bare C54-TiSi2(001), reaction MoO2Cl2 → MoO2Cl* + Cl* at a full inhibitor layer of pyridine (bound by pyridine → C5H4N* + H*; 3.8 per nm²), less one molecule per cell,, 1.57 nm² cell, gas at 10 Pa / transition-state theory on rev-vdW-DF2//r2SCAN+rVV10 (remark: not checked against measurements; from a constrained structure, not a true saddle; other bonds change too; the slab has a lower form; with estimated vibrations) / log10 of the net rate per site in s⁻¹, ignoring competing reactions (250 °C) 4.2 / log10 of the net rate per site in s⁻¹, ignoring competing reactions (400 °C) 4.2 / log10 of the net rate per site in s⁻¹, ignoring competing reactions (550 °C) 4.1
PH3 adsorbed on a free monolayer of MoS2, with one top S in 16 missing, coverage 0.72 per nm², intact / ωB97M-V//r2SCAN+rVV10 (remark: not checked against measurements) / adsorption energy (negative if bound) -0.31 eV